Simulation summary

| crystal | space group | system | functional | result |
|---|---|---|---|---|
| AlB2-type MgB₂ | - | strained +3% in shear between [11̄00] and [112̄0] | r²SCAN+rVV10 | density of states within about 0.2 eV of the Fermi level 0.217 states/eV per atom; mean Fermi velocity 8.758 10⁵ m/s; energy relative to the unstrained cell 5.105 meV/atom; shear stress 5.713 GPa |
| orthorhombic TaPd₂ | Immm | ε_biax = -2.25% in the (100) plane, all other strains zero | SCAN+rVV10 | density of states within about 0.2 eV of the Fermi level 0.516 states/eV per atom; mean Fermi velocity 5.634 10⁵ m/s; energy relative to the unstrained cell 28.66 meV/atom; mean in-plane stress, positive in tension -14.12 GPa |
| cubic Pd₃Al | Pm3̄m | - | LDA | density of states within about 0.2 eV of the Fermi level 0.785 states/eV per atom; mean Fermi velocity 3.617 10⁵ m/s |
| rhombohedral Pb₃Be₂S₅ | R3̄m | - | rMS-RPBEl | density of states within about 0.2 eV of the Fermi level 0.081 states/eV per atom |
| NbCu2 | I4/mmm | - | PBEsol | density of states within about 0.2 eV of the Fermi level 0.693 states/eV per atom; mean Fermi velocity 5.844 10⁵ m/s; shear modulus (Hill average) 60.78 GPa; Young's modulus (Hill average) 163.4 GPa; elastic constant C11 241.8 GPa; elastic constant C12 134.8 GPa |
| tetragonal ScAlSn | I4/mmm | - | PBEsol | density of states within about 0.2 eV of the Fermi level 0.468 states/eV per atom; elastic constant C11 130.3 GPa; elastic constant C12 66.59 GPa; elastic constant C13 34.83 GPa; elastic constant C33 166.5 GPa; elastic constant C44 -3.48 GPa |
| trigonal ZrSn₂Se₄Te₂ | P3m1 | - | LDA | density of states within about 0.2 eV of the Fermi level 0.197 states/eV per atom |
| Y2PdSn | Amm2 | - | LDA | density of states within about 0.2 eV of the Fermi level 0.612 states/eV per atom; mean Fermi velocity 3.150 10⁵ m/s |
| tetragonal LaHg₃Al | I4mm | +0.5% (001) biaxial strain | r2SCAN | density of states within about 0.2 eV of the Fermi level 0.399 states/eV per atom; energy relative to the unstrained cell 0.370 meV/atom; mean in-plane stress, positive in tension 0.456 GPa |
| MgMo2Au3 | P4/mmm | on the lattice of MgMo2Rh3 | HSE06 | density of states within about 0.2 eV of the Fermi level 0.553 states/eV per atom |
| tetragonal BaPt₂Zn₂ | I4/mmm | strained +2.25% in shear between [100] and [001] | HISS | density of states within about 0.2 eV of the Fermi level 0.251 states/eV per atom; energy relative to the unstrained cell 1.319 meV/atom; shear stress 0.875 GPa |
| rhombohedral Ta₄W | R3̄m | - | WC | density of states within about 0.2 eV of the Fermi level 1.096 states/eV per atom |